First-principles data

rhombohedral Fe3VTa2 (#166), ferromagnetic alignment by HSE06 → maximum atom-resolved spin moment 2.787 μ_B
triclinic C20H20AsF6O4S12 (#2) by PBEsol+D3 → DOS within ~0.4 eV of E_F 0.073 states/eV per atom
monoclinic C2CuN2Se2 (#14), fixed C2HgN2Se2 cell by HSE06+D3(BJ) → DOS within ~0.4 eV of E_F 0.132 states/eV per atom, spin polarization near the Fermi level -96.21 %, maximum atom-resolved spin moment 0.408 μ_B
monoclinic SnCaBr4 (#12) by LDA → average volume per atom 30.7 A^3/atom